1. F6LiMoNa2 (space group P2_1/c): r2SCAN+U density ρ 3.69 g/cm3, formation energy with respect to competing phases 0 meV/atom
2. As4Cr3NiSr2 (space group C2/m): r2SCAN mean atomic volume 20.2 Å3/atom
3. BaMg2Sb2 (space group I4/mmm): r2SCAN density ρ 4.60 g/cm3, formation energy with respect to competing phases 43 meV/atom, cohesive energy Ec 3.04 eV/atom; vs measured: BaMg2Sb2 (Al2CaSi2 type, P-3m1): density 4.47 g/cm³ (X-ray density)
4. Ru2O5 (space group C2/c): r2SCAN density ρ 6.33 g/cm3, formation energy with respect to competing phases -4 meV/atom, cohesive energy Ec 4.86 eV/atom
5. Br2HLuO (space group P-1): HSE06 theoretical band gap 5.89 eV
6. FeKNaO3 (space group C2/c): r2SCAN+U theoretical band gap 1.25 eV
7. Pt4SSe3 (space group P-42m): r2SCAN+rVV10 net magnetic moment μ 0.00 Bohr magnetons per atom
8. Pt2S6Zr (space group P-31m): HSE06 theoretical band gap 1.97 eV
9. cubic rubidium lead fluoride: r2SCAN+rVV10 mean atomic volume 21.7 Å3/atom
10. FeLiP (space group P4/nmm): linear response in PBEsol electron-phonon coupling strength 0.16
11. Mg3S2Te (space group P6_1): r2SCAN formation energy -1.42 eV/atom
12. Fe3VS4 (space group Cc): r2SCAN+rVV10 highest magnetic moment on any atom 3.24 μB, μ0M 0.00 T
13. Fe2Se3 (space group C2/m): PBE formation energy -0.27 eV/atom
14. La3Pu2Sb3 (space group P6_3/mcm): PBE formation energy -0.87 eV/atom
15. CoGe3Ni3Sb (space group Pm), no spin: r2SCAN shear modulus μ 59 GPa, Young's modulus 156 GPa
16. P2Ru3SiTi3 (space group P-62m): PBE net magnetic moment μ 0.00 Bohr magnetons per atom
17. GaHSiSr (space group P3m1): r2SCAN theoretical band gap 0.70 eV
18. TiCrAs (space group P-62m): r2SCAN+rVV10 compression modulus 128 GPa
19. GeScTi (space group I4/mmm): PBE formation energy -0.69 eV/atom
20. cuprite cuprous oxide: HSE06 theoretical direct gap Eg^dir 2.03 eV; vs measured: band gap 2.1 eV (cuprite)
21. BrClPd (space group P2_1/c): HSE06 theoretical direct gap Eg^dir 2.40 eV
22. Ba5Fe2Po2O6 (space group I4/mmm): r2SCAN formation energy -2.25 eV/atom
23. KTlOF2 (space group P4/mmm): r2SCAN density ρ 5.79 g/cm3, cohesive energy Ec 3.42 eV/atom
24. Ba3MnO4 (space group Immm): r2SCAN+U net magnetic moment μ 0.00 Bohr magnetons per atom
25. AlS4V2 (space group I4_1md): a study of an altermagnet's splitting in HSE06 (with r2SCAN's k-mesh correction) mean AM spin splitting at the HSE06 level 0.053 eV
26. Na2S4SiZn (space group Pna2_1): HSEsol formation energy -1.08 eV/atom
27. NaNbO2F2 (space group P21/c): r2SCAN theoretical band gap 3.90 eV
28. BBO (space group P-1): G0W0 from r2SCAN, before the exciton theoretical QP gap Eg (G₀W₀, no e–h interaction) 7.90 eV
29. BiF4Tl (space group Pmn2_1): G0W0 from r2SCAN (with r2SCAN's spin-orbit coupling added) theoretical Eg^dir (G0W0+SOC) 5.84 eV, theoretical difference between the direct and fundamental band gaps (G0W0+SOC) 0.38 eV
30. F7Fe2Tl (space group P4/mbm): r2SCAN+U mean atomic volume 14.7 Å3/atom
31. Sr2Zn2ZrN4 (space group R-3m): HSE06 theoretical band gap 1.59 eV
32. BaMgMnN2 (space group P4/nmm): r2SCAN highest magnetic moment on any atom 3.37 μB, μ0M 0.00 T, energy change from FM to the most stable non-FM ordering -902 meV per magnetic atom